Task: estimate the r²SCAN, Reuss's bound at 300 K result for Os11IrSi12 in P4/mmm.
Answer: r2SCAN Reuss-averaged bulk modulus at room temperature 302.6 GPa

Task: estimate the r²SCAN, Reuss's bound at 300 K result for AlRhO3 in C2/m.
Answer: r2SCAN Reuss-averaged bulk modulus at room temperature 193.3 GPa